Calculated properties

r²SCAN predicts that the (11-20) face of CdZn3S4 [P3m1] (t_film = 9.8 Å) (remark: doubtful: it includes the strain energy of another functional's geometry) has a surface energy σ of 0.44 J/m2.
GGA-PBE predicts that cobalt substituting for silicon (Co_Si) in Ni2GeSi [Pmc2_1] (12.5% Co doping) has a unit cell dimension a of 3.314 Å, a cell parameter along the b axis of 5.819 Å, a lattice constant c of 5.370 Å, an average distance from the dopant site to its 8 nearest neighbors of 2.543 Å and a ΔV/V (per-atom volumes) of -0.226 %.
RPBE predicts that HfZrSi2O8 [I-4m2] has a theoretical largest energy gap near the Fermi level of 4.532 eV and a theoretical E_LUMO − E_HOMO of 4.532 eV.
rev-vdW-DF2 gives hafnium substituting for scandium (Hf_Sc) in Sc2Ge2Te5 [P-3m1] (1-in-8 replacement) an energy of substitution of 1.51 eV.
PET-OMat-S (machine-learned potential) gives manganese substituting for tantalum (Mn_Ta) in HfTa2C3 [P-3m1] (1-in-8 replacement) an energy of substitution of 2.40 eV.
GGA-PBE gives a (101) film of SrFe2As2 (about 8 Å thick) (remark: doubtful) an average DOS within approximately ±0.2 eV of the Fermi level of 0.899 states/eV per atom.
LDA gives the (0001) face of Ni2In3 [P-3m1] (t_film = 10.6 Å) a WF of 4.40 eV.
HSE03 gives the (110) surface of CoSbO4 [Imma] (8.4 Å film) a conduction band minimum below the vacuum level of 4.66 eV.